Task: estimate the PBEsol result for Mn4P3 [C2/m] (P = 12 GPa) (remark: doubtful: the cells may be in different spin or electronic states, so their differences needn't come from the stated change).
Answer: electronic density of states near the Fermi level (within about 0.4 eV) 0.842 states/eV per atom, near-E_F spin polarization 10.51 % and largest atomic spin magnetic moment 1.657 μ_B

Q: What does vdW-DF2 give for AlGa5N5As [P3m1]?
A: The electronic density of states near the Fermi level (within about 0.4 eV) is 0.082 states/eV per atom.

Q: What does r2SCAN give for NiPt2Ti3 [P21/m] (remark: doubtful: it relaxed to a cell whose proportions differ from the given one's by over 8%)?
A: The electronic density of states near the Fermi level (within about 0.4 eV) is 0.770 states/eV per atom, the arithmetic mean of the Voigt and Reuss shear moduli is 47.46 GPa, the Young's modulus E in the Hill approximation is 130.0 GPa, the ν_VRH is 0.370, the polycrystalline longitudinal sound velocity is 4.617 km s⁻¹ and the transverse wave speed c_T in a polycrystalline solid is 2.100 km s⁻¹.

Q: What does HSE06 give for Nb5Si3 [I4/mcm]?
A: The electronic density of states near the Fermi level (within about 0.4 eV) is 0.332 states/eV per atom.